Computed values

compound	space group	system	method	remark	result	experimental value
half-Heusler TaFeSb	F-43m	-	r2SCAN meta-GGA	without LO-TO splitting	highest zone-center phonon frequency 275 cm⁻¹	-
LiInO2	I41/amd	-	WC	-	volume 10.9 Å³ per atom	-
NaCl-type aluminium arsenide	-	-	PET-OMAD-S (machine-learned potential)	-	formation energy -0.23 eV per atom	AlAs (F-43m): formation enthalpy = -120 kJ/mol, or -0.6 eV/atom
zinc blende carborundum	-	+1% strain applied along the [110] axis	DFT (PBEsol)	-	static dielectric constant 10.4	unstrained SiC (3C, F-43m): static permittivity = 9.7 (300 K)